Calculated properties

Formula & Space group & System & expt. & Functional & Remark & Result \\
\hline
CdMoN2 & P63/mmc & - & - & SevenNet-0 (machine-learned potential) & - & softest optical mode frequency at q = 0 (negative if unstable) 52.98 cm⁻¹ \\
SnGe8Pb3 & No. 25 & at 1.5 GPa & - & DFT-PBEsol & - & lattice parameter a 4.163 Å; lattice parameter b 4.259 Å; unit-cell edge length c 18.44 Å; crystal density 6.712 g/cc; ⟨d_NN⟩ 2.555 Å; minimum first-shell coordination distance d_min of Ge 2.483 Å \\
γ-Si3N4 & Fd-3m & - & Si3N4 (amorphous): refractive index = 2.05 & HSE06+BSE & - & index of refraction n at a wavelength of 589 nm accounting for electron-hole attraction 2.264 \\
Al3Ir3TiHf2Mg3 & No. 44 & +1.5% biaxial strain in the (001) plane & - & DFT-HSE06 & - & calculated lowest direct band-gap energy E_dir 1.746 eV \\
Al3InBa & No. 22 & - & - & DFT-r2SCAN & - & average volume per atom 25.2 Å^3/atom \\
NiAs-type MgSe & P63/mmc & - & - & DFT (LDA) & - & average volume per atom 19.7 Å^3/atom \\
ordered W0.5Mo0.5Si2C3 & No. 156 & - & - & rev-vdW-DF2 & - & formation energy from the elements 0.11 eV atom⁻¹ \\
NiO2 (nickel dioxide) & No. 186 & +1.5% biaxial strain in the (0001) plane & - & vdW-DF-cx & doubtful: it relaxed to a cell whose proportions differ from the given one's by over 8% & softest optical mode frequency at q = 0 (negative if unstable) 29.89 cm⁻¹ \\